First-principles data

1. AlRu in #221, ledge along [011] on the (100) surface terminated by the Al layer, unreconstructed, one layer high, from the vicinal (6 -1 1) surface with terraces 12.6 Å wide, third lowest-energy edge termination in PBEsol at midway chemical potentials, whose least coordinated atom is Al with 7 neighbours, with 1 fewer Al atom per period than the crystal and its terraces would have: r²SCAN+rVV10 on rescaled PBEsol geometries (remark: run without spin, though a magnetic state lies lower; such dipoles came out smaller than the few measured ones) electric dipole moment of one repeat length of step (positive for work function change ΔΦ < 0) -0.915 D
2. Rh2Si in Pnma, r2SCAN structure, axes b < a < c: LAK areal ballistic conductance for transport normal to the (111) plane 0.510 ×10¹⁵ S/m²
3. gaseous MoOCl, N2 bath gas at 100 Pa, reactant at 10 Pa: unimolecular rate theory on CCSD(T)//PBE0-D3(BJ) (remark: the same calculation in ωB97M-V missed its lab check on main-group rates) decadic logarithm of the maximum total rate coefficient for single-step unimolecular decomposition in s⁻¹ at 100 °C -54.1, decadic logarithm of the maximum total rate coefficient for single-step unimolecular decomposition in s⁻¹ at 200 °C -40.7, decadic logarithm of the maximum total rate coefficient for single-step unimolecular decomposition in s⁻¹ at 300 °C -31.9, decadic logarithm of the maximum total rate coefficient for single-step unimolecular decomposition in s⁻¹ at 400 °C -25.8
4. InGaZnO4 in the amorphous state, In atom (bonded to 6 O; 2.83 Å from the defect) at interstitial H (charge -1; as a hydroxyl; nearest metals Ga at 2.4 Å, Zn at 2.6 Å, In at 2.8 Å, Ga at 3.1 Å and Zn at 3.3 Å): r²SCAN (remark: such values missed their lab check, which had only other elements; a learned potential made the glass; metals trap two of the electrons, and in HSE06 such forms are almost never as stable as charge +1; includes a lasting rearrangement of the glass) ¹¹⁵In quadrupolar coupling constant C_Q -291 MHz, η (EFG) 0.28
5. O at the coincidence interface of Mo(110) with β-Si3N4(0001), one solute atom per 1.05 nm², matched at 15:2 surface cells, rotated by 19.5°, Si3N4 strained by 3.6% and 1.5%: RPBE (remark: not checked against measurements; an idealized interface, with no sites tried inside the Si3N4) segregation energy at the most stable site, relative to an interstitial site in bulk Mo (negative = favorable segregation) -2.75 eV
6. the gas-phase protolysis MoF6 + (CH3)2NNH2 → Mo(CH3N(CH3)NH)F5 + HF: transition-state theory with Eckart tunneling on ωB97M-V//ωB97X-D3(BJ) (remark: this method missed its lab check on rates) log₁₀ of the second-order rate constant (cm³ molecule⁻¹ s⁻¹) in the infinite-pressure limit at 100 °C -20.0, log₁₀ of the second-order rate constant (cm³ molecule⁻¹ s⁻¹) in the infinite-pressure limit at 200 °C -19.1, log₁₀ of the second-order rate constant (cm³ molecule⁻¹ s⁻¹) in the infinite-pressure limit at 300 °C -18.4, log₁₀ of the second-order rate constant (cm³ molecule⁻¹ s⁻¹) in the infinite-pressure limit at 400 °C -17.9
7. reaction Ru(tmm)* → Ru* + tmm* on Ru(10-11), tmm: trimethylenemethane: rev-vdW-DF2 (remark: this method puts whole depositions too far uphill) reaction energy at infinite separation of the adsorbed species -0.08 eV
8. the gas-phase oxidative addition Rh(CH2CHCH2)(CO)2 + CH3CH2I → Rh(CH2CHCH2)(C2H5)I(CO)2: ωB97X-D3(BJ) ΔSr(T = 298 K, P = 1 bar) -184.6 J/(mol K), ΔZPE of reaction 7.2 kJ/mol
9. Σ13 (320)[001] symmetric tilt grain boundary in diamond-cubic Ge: r²SCAN (remark: not checked against measurements) work of decohesion to relaxed, pristine free surfaces 1.86 J/m^2, work of separation of the perfect crystal along the grain boundary planes 2.40 J/m^2
10. Au in #225, Au-site Zn at the (111) ISF, relative to the bulk site: r²SCAN (VASP) (remark: not checked against measurements) segregation energy in a hexagonally stacked layer 1.2 Å from the fault centre -0.014 eV, E_site at d = 3.6 Å from the fault center (cubic layer) -0.006 eV, E_site at d = 6.0 Å from the fault center (cubic layer) -0.001 eV, E_site at d = 10.7 Å from the fault center (cubic layer) 0.001 eV
11. alpha-SnO, Sb substituting for Sn (Sb_Sn): DD-RSH-CAM + a hydrogenic model with r²SCAN's band mass (remark: an unsure finite-size correction; the host's gap may be too wide; this method missed its lab check) (+/0) charge transition level above the VBM 0.49 eV, (+/0) charge transition level below the CBM 0.01 eV
12. non-crystalline SiO2 with 4.1 surface OH groups per square nanometer, reaction O-H* + HfCp(NMe2)3 → O-Hf(C5H5)(NMe2)2* + HNMe2 (HfCp(NMe2)3 = (cyclopentadienyl)tris(dimethylamido)hafnium) at a full inhibitor layer of butyl(dimethylamino)dimethylsilane (bound by SiMe2(nBu)(NMe2) + H* → SiC6H15* + C2H7N; 2.1 per nm²), less one molecule per cell,, A = 1.45 nm², P = 10 Pa: transition-state theory on optB88-vdW//r²SCAN+rVV10 (remark: not checked against measurements; an unconfirmed saddle; one patch of a glass that a learned potential made; the slab has a lower form; with estimated vibrations) Arrhenius activation energy for reaction from the adsorbed state (250 °C) 0.08 eV, log10 of the rate constant from the adsorbed state in s⁻¹ at 250 °C 11.0, lg(k_rev/s⁻¹), T = 250 °C 5.5, log10 of the reaction probability at 250 °C 0.0
13. Si cluster model Si(SiH3)2(OH)-H undergoing Si-H oxidation by H2O2 in water, +3 explicit H2O, 1 M etchant, 1-step oxidation, alternative to the lowest route found: LC-ωPBE-D3(BJ)/SMD//B3LYP-D4 (remark: this method missed its lab check) Gibbs energy of activation at 25 °C taken as the largest increase from the reactants or any preceding minimum 189.6 kJ/mol
14. free-standing (011) slab of monoclinic (P21/c) ZrO2 with 8 cation layers, 3 H2O adsorbed on each surface per 38 Å² cell: r²SCAN+rVV10 (remark: not checked against measurements) total energy referenced to the bulk monoclinic (P21/c) crystal and isolated H2O molecules at T = 0 K -56.7 meV per cation
15. Mo(CO) adsorbed on the Mo(110) surface: r²SCAN+rVV10//rev-vdW-DF2 (remark: the same calculation in rev-vdW-DF2 missed its lab check) formation energy taking Mo(s), CH4(g), H2O(g) and H2(g) as the reference states 1.91 eV
16. sp²-bonded amorphous BN, one Xe atom, at the diffusion-path bottleneck for a single cell, surrounding ring of 8 B and 8 N, nearest atom of the undisturbed glass 2.3 Å from the centre, closest gas–glass pair Xe–B at 2.69 Å: transition-state theory on r²SCAN+rVV10 (remark: not checked against measurements; the glass is a bond-switching model; uncertain by an order of magnitude or more; a real film may be far more permeable) common logarithm of that cell's permeation coefficient in mol/(m s Pa) for a dilute gas at 25 °C -88.2, common logarithm of that cell's permeation coefficient in mol/(m s Pa) for a dilute gas at 200 °C -61.1, common logarithm of that cell's permeation coefficient in mol/(m s Pa) for a dilute gas at 400 °C -47.3
17. bcc V, at the r2SCAN equilibrium geometry: HSE06 + Boltzmann transport with a constant mean free path (remark: the same calculation in r2SCAN missed its lab check) apparent carrier concentration from the magnitude of the mean Hall coefficient at 295 K 8.94 ×10²² cm⁻³, Hall mobility per nm of mean free path at 295 K 1.95 cm² V⁻¹ s⁻¹
18. V_C near the 4H-SiC/SiO2 interface, SiO2 on both polar faces, 6.4 Å beneath the SiO2-covered (0001) Si face of 4H-SiC, interface 1, site coordinated to 4 Si: HSE (remark: one site in one model; this method missed its lab check) spacing of the (q/q−1) and (q+1/q) charge transition levels, U_eff = ε(q/q−1) − ε(q+1/q), at q = +1 0.07 eV, spacing of the (q/q−1) and (q+1/q) charge transition levels, U_eff = ε(q/q−1) − ε(q+1/q), at q = 0 1.08 eV, spacing of the (q/q−1) and (q+1/q) charge transition levels, U_eff = ε(q/q−1) − ε(q+1/q), at q = -1 0.06 eV
19. conversion of adsorbed Al(C2H5)2 and adsorbed CoCl2 into adsorbed Al(C2H5)2Cl and adsorbed CoCl on Al/Co-terminated CoAl(110): rev-vdW-DF2 (remark: this method puts whole depositions too far uphill; the program warned about an electronic state) reaction energy at infinite separation of the adsorbed species -0.22 eV
20. P substituting for Ni at the Σ5 (310)[001] symmetric tilt grain boundary in CsCl-type NiAl, one solute atom per 0.78 nm²: RPBE (remark: not checked against measurements) effect of solute on work of separation, per solute atom, Rice-Wang (positive = cohesion-enhancing, negative = embrittling), ground-state solute site on either fracture surface -1.22 eV
21. β-Si3N4(0001) slab terminated by 6.0 NH2 and 6.0 NH per square nanometer of surface, F atom (bonded to C; 2.2 Å above the adsorbate-free surface's top heavy atom; one of 3 alike) of intact adsorbed hexafluoroacetylacetone (enol), adsorbed at an areal density of 0.67/nm²: r²SCAN+rVV10 (remark: at best metastable, as a reacted form is lower) d(F–C) 1.35 Å
22. In-Ga-O in the amorphous phase (In:Ga at. ratio 1:1), O atom (bonded to 3 In and 1 Ga; 3.36 Å from the defect) at an O vacancy (charge +2; the missing O was bonded to 2 In and 1 Ga; nearest metals In at 2.2 Å, In at 2.2 Å, Ga at 2.3 Å, Ga at 3.5 Å and Ga at 3.5 Å): r²SCAN (remark: such values missed their lab check; a learned potential made the glass) ¹⁷O quadrupolar coupling constant C_Q 3.03 MHz, η (EFG) 0.71
23. the gas-phase dissociation AlCl(SMe) → AlCl + SMe: r²SCAN-D4//ωB97X-D3(BJ) (remark: not checked against measurements) BDE at 0 K 2.03 eV
24. aqueous Ga(OH)F(H2O)-OGa(OH)2(H2O) + HCl reaction (Ga–O cleavage, Ga2O3 cluster model), via initial addition of the incoming ligand to the metal, 1 M etchant as a preformed complex, 3 added explicit waters: LC-ωPBE-D3(BJ)/SMD//B3LYP-D4 (remark: this method missed its lab check; includes the metal's uptake of water; the metal may hold too few waters; forms with a further bridge, which can be much lower, were left out) G(reactant complex) − G(separated reactants) at 25 °C -33.8 kJ/mol, Gibbs free energy of the first transition state (Ga-Cl bond formation) relative to the separated reactants at 25 °C -9.7 kJ/mol, Gibbs free energy change from the separated reactants to the bond-intact intermediate bearing a new non-water ligand on the metal center at 25 °C -49.4 kJ/mol, ΔG_TS2 relative to the free reactants (Ga-O breaking, T = 25 °C) -5.2 kJ/mol, ΔG of the product complex vs. separated reactants (25 °C) -31.9 kJ/mol
25. O vacancy with added 2 H near the interface of Al2O3 on Si(001), 0.2 Å into the amorphous Al2O3 from interface 1, the upper (001) face of Si against Al2O3: HSE (remark: one site in one model; the passivant doesn't stay bonded at the defect; its depth differs with its charge) total spin moment in charge state +2 0.00 μB
26. Bi2Zr in #58, DFT-r2SCAN optimised structure, c0 < a0 < b0: r²SCAN+SOC + Boltzmann transport with a constant mean free path (remark: the same calculation in r2SCAN missed its lab check; without dispersion, so weakly bound layers or chains may lie too far apart; the mean Hall coefficient's sign depends on the scattering that is assumed; so anisotropic that a polycrystal's value can lie far from the mean) ordinary Hall coefficient R0 at 295 K in a weak field parallel to a (negative for electron-like carriers) 29.8 ×10⁻¹⁰ m³/C, ordinary Hall effect (OHE) coefficient in a weak b-axis magnetic field at 295 K (negative for electrons) -34.2 ×10⁻¹⁰ m³/C, low-field ordinary Hall coefficient RH at 295 K for B ∥ c -37.4 ×10⁻¹⁰ m³/C, orientation-averaged normal Hall coefficient at 295 K (low field, negative for n-type conduction) -13.9 ×10⁻¹⁰ m³/C
27. amorphous multicomponent oxide with In, Ga and Zn cations in a mole ratio of 2:1:1, O atom (bonded to 3 In; 3.80 Å from the defect) at an O vacancy (charge +2; the missing O was bonded to 3 In and 1 Zn; nearest metals In at 2.2 Å, In at 2.2 Å, In at 2.4 Å, Zn at 2.9 Å and In at 3.6 Å): LAK on r²SCAN geometries (remark: such values missed their lab check; a learned potential made the glass; includes a lasting rearrangement of the glass) ¹⁷O quadrupolar coupling constant C_Q 2.68 MHz
28. cyclo[C(CH2CH3)(SiI2)CHCHCHCH] ring on the Ru/Si termination of CsCl-type RuSi(110): r²SCAN+rVV10//rev-vdW-DF2 (remark: the same calculation in rev-vdW-DF2 missed its lab check) formation energy ΔEf with respect to gaseous CH4, SiH4, HI and H2 3.86 eV
29. gaseous GeH3(SiMe3): PBE0-D3(BJ) Ge-H internuclear separation (center-ligand) 1.534 Å, Ge-Si internuclear separation (center-ligand) 2.378 Å, IAO atomic charge at the Ge center 0.12 e, q_Bader(Ge), central atom 0.66 e
30. the bcc Mo(110) / 9 atomic planes of O-terminated monoclinic MoO2(010) / hcp Ru(0001) junction, listed from the bottom up, matched at 23:6:27 surface cells, strained by up to 4%, each crystal's close-packed rows turned from the last one's by 5° then 24°: PBEsol + Landauer transport (remark: the same calculation in r2SCAN missed its lab check on sharp joins of pure metals; an idealized interface; a layer is distorted or partly rebuilt; its magnetic state is unsure; a lower structure may exist) areal resistance 3.37 fΩ m², mean electron reflectivity seen from the lower Mo 79.1 %, mean reflection coefficient for electrons arriving from the top Ru layer 85.6 %, Landauer G/A 0.2445 ×10¹⁵ S/m²
31. cubic BP, Cu replacing B: DD-RSH-CAM (remark: this method missed its lab check on levels) zero-phonon line (ZPL) for electron capture at q = 0 1.15 eV, relaxation energy for electron capture in charge state 0 0.13 eV, average vibrational quantum for electron capture by a centre of charge 0 80 meV, Huang–Rhys factor S (lower bound, electron capture, q = 0) 1.7, classical CC-diagram barrier to nonradiative electron trapping by a defect of charge 0 1.89 eV, Eem (radiative e⁻ capture, initial charge 0) 1.01 eV
32. In-Zn-O in the amorphous phase (In:Zn at. ratio 1:5), In atom (neighbours O at 2.09, 2.10, 2.13, 2.15 and 2.32 Å; nearest metal Zn at 2.90 Å; 4.39 Å from the defect) at interstitial H (charge 0; as H on metal; nearest metals Zn at 1.7 Å, Zn at 2.2 Å, Zn at 2.6 Å, In at 2.6 Å and Zn at 2.6 Å): LAK on r²SCAN geometries (remark: a learned potential made the glass; the isotropic part lacks core polarization; this form is never the stable one in HSE06) ¹¹⁵In isotropic hyperfine coupling constant 55.4 MHz, smallest-magnitude principal value of the ¹¹⁵In hyperfine tensor 50.8 MHz, ¹¹⁵In A-tensor principal value (middle by absolute value) 51.1 MHz, largest-magnitude principal value of the ¹¹⁵In hyperfine tensor 64.3 MHz